Simulation summary

Crystal, Space group, Case, Method, Remark, Result
gaseous PS, -, name: phosphorus monosulfide, ωB97M-V//ωB97X-D3(BJ), -, P 3p character of the excess-electron orbital in the relaxed anion 63 %; S 3p character of the excess-electron orbital in the relaxed anion 35 %; root-mean-square (RMS) radius of the orbital occupied by the extra electron in the geometry-optimized anion 1.9 Å
gas-phase dissociation PH2(OtBu)⁺ → PH(OtBu) + H⁺, -, -, ωB97M-V//ωB97X-D3(BJ), not checked against measurements, dissociation energy (T = 0 K) 8.29 eV
amorphous In-Ga oxide (In:Ga = 1:2), -, "O atom (neighbours Ga at 1.83 Å (which has 4 O), Ga at 1.87 Å (3 O), Ga at 1.92 Å (4 O); 3.03 Å from the defect) at an O vacancy (charge +1; the missing O was bonded to 2 In and 2 Ga; nearest metals Ga at 1.8 Å, In at 2.1 Å, In at 2.2 Å, Ga at 2.5 Å and Ga at 3.8 Å)", LAK on r2SCAN geometries, a learned potential made the glass; this form is never the stable one in HSE06, s-projected atomic spin population (PAW sphere) 0.005 electrons; α minus β p-electron population in the atom's PAW sphere 0.076 electrons
gaseous CF3CHFCF3, -, "name: 1,1,1,2,3,3,3-heptafluoropropane", r2SCAN-D4//ωB97X-D3(BJ), not checked against measurements, AEA to a markedly elongated anion structure 0.41 eV; VDE (pronounced bond lengthening in the anion) 3.20 eV
B-doped wurtzite GaN with B on 8.33% of cation sites, -, "(0001) layer under equibiaxial strain of +3%, one Ga44B4N48 special quasi-random cell, domain-wall-free polarity inversion through the h-BN-like layered structure", LDA, not checked against measurements, "ferroelectric switching barrier 392.5 meV per formula unit; reaction energy of polarization switching, E_final − E_initial, without dopant rearrangement 0.0 meV per formula unit"
"bond-breaking step MoCl2* → MoCl* + Cl* on carbon-precovered molybdenum (110), 5.3 C nm⁻²", -, lateral cell area: 1.12 nm², harmonic transition-state theory on RPBE//rev-vdW-DF2, "the surface itself rearranges; the layer rearranges into a higher form than its reference, and a lower one may exist; the layer has a lower arrangement that the search missed", base-10 logarithm of the per-site reverse rate constant in s⁻¹ at 300 °C and unit coverages 3.9
(101)-oriented α-cristobalite SiO2 with a single-silanol surface concentration of 4.9 × 10¹⁴ cm⁻², -, "O atom (in C4H10AlO4; bonded to C and O; accepting an H bond from O) of the adsorbed product of the step O-AlMe(OiPr)* + O3 → O-Al(OiPr)(OOOMe)* (earlier: AlMe2(OiPr) monomer binds at O-H and loses Me as CH4), surface coverage 0.61 nm⁻²", r2SCAN ΔSCF on r2SCAN+rVV10 geometries, "its lab check passed, but had no case like this; the product may have lower forms", O 1s BE shift from the substrate line (initial-state part only) 2.34 eV
gaseous LaCp, -, name: (cyclopentadienyl)lanthanum, B2GP-PLYP-D3(BJ)//ωB97X-D3(BJ), a ground state's spin is unsure, singlet–triplet electronic energy gap (ET − ES) 0.05 eV
a Ge dangling bond (backed by two O and one Ge) near the interface of GeO2 on Ge(001) (model 2), -, "1.1 Å into the amorphous GeO2 from interface 1, total charge 0, reaction: Ge• + HF → Ge-F + H", HSE06, one path at one site in one model; an end point may not be fully relaxed; the path dips below its start; not checked against measurements, reaction energy ΔEr (EFS − EIS) 1.10 eV
cuprite (Cu2O), -, "Li(i) defect, in the lowest-energy configuration along its migration path", r²SCAN, not checked against measurements, "V_rel (q = +1, EF = VBM) -8.6 Å³; Ω_rel for q = +1 with EF at the conduction-band minimum -5.7 Å³"
"polar orthorhombic (Pca21) Hf0.5Zr0.5O2 with Al on 3.12% of the cation sites, Sc on 3.12% of the cation sites and compensating vacancies on 1.56% of the O sites", -, "stress-free, one quasi-random Hf15Zr15AlScO63 cell, single domain, axis 1 the long one and 3 along the polarization as counted from fluorite", r²SCAN, not checked against measurements, "piezoelectric coefficient d33 -1.7 pm/V; piezoelectric coefficient d31 -4.9 pm/V; piezoelectric coefficient d32 -2.0 pm/V; piezoelectric coefficient d15 -3.9 pm/V; piezoelectric coefficient d24 8.5 pm/V; d33,f piezo coefficient of a clamped thin film (c-axis direction) -3.51 pm/V"
HfRh3, Pm-3m, "(111) top surface, current along [10-1], single crystal with fully diffuse surfaces", r2SCAN + a Boltzmann size-effect model, not checked against measurements; its bulk resistivity comes from a calculation that missed its lab check, "film resistivity ρ at t = 5 nm, T = 295 K 19.6 uOhm cm; film resistivity ρ at t = 10 nm, T = 295 K 15.4 uOhm cm; film resistivity ρ at t = 20 nm, T = 295 K 13.2 uOhm cm"
4H-SiC (P63mc) at a substitutional P doping level of 7.6×10²⁰/cm³ (1.56% of Si lattice sites), -, "charge-neutral periodic doping, quasicubic site bonded to 4 carbon atoms, cell fixed to the undoped r2SCAN lattice, dopant site symmetry 3m, no spin-orbit interaction", TASK on r2SCAN geometries, "the same calculation in HSE06 missed its lab check; another form is close in energy, and other methods may prefer it", height of the Fermi level above the valence band top 3.231 eV; optical effective mass of electrons m*_opt 0.425 m_0; unscreened plasma frequency 1.57 eV
"substrate-free ZrO2 film 8 cation layers thick, cut parallel to the (110) plane of the tetragonal P42/nmc crystal", -, "indices based on a 3.6 × 3.6 × 5.2 Å unit cell, F substituted for 2 O per 26 Å² on each face, 2 F per O removed", HSE06 on r2SCAN+rVV10 geometries, not checked against measurements; it may have no barrier to the lower form; only metastable; the k-mesh can miss a band edge, bulk-referenced electron affinity (average of the two surfaces) 3.27 eV
single gas-phase pair of neutral Cu and Rh atoms, -, "pair energy minus the sum of the isolated-atom energies, lowest state found", scalar-relativistic ωB97M-V, not checked against measurements, interaction potential at an internuclear distance of 0.7 Å 576.8 eV; interaction potential at an internuclear distance of 0.8 Å 335.9 eV; interaction potential at an internuclear distance of 0.9 Å 204.2 eV; interaction potential at an internuclear distance of 1 Å 126.3 eV; interaction potential at an internuclear distance of 1.1 Å 78.23 eV; interaction potential at an internuclear distance of 1.2 Å 48.25 eV
gaseous MoCl(CO)⁻, -, "quintet, anion of: carbonylchloromolybdenum", B2GP-PLYP-D3(BJ)//ωB97X-D3(BJ), "the triplet is spin-contaminated, so the true gap may differ much", electronic energy of the S = 1 state relative to the S = 2 state 0.38 eV